Simulation summary

With MACE-MPA-0 (machine-learned potential), we obtain for Nb6CuP2 [P-62m] a mean atomic volume of 16 Å3/atom.
With DFT (LDA), we obtain for a tetragonal RhAu2Zn3(110) slab [P4/mmm, #123] (d_slab = 8.6 Å) a WF of 5.0 eV.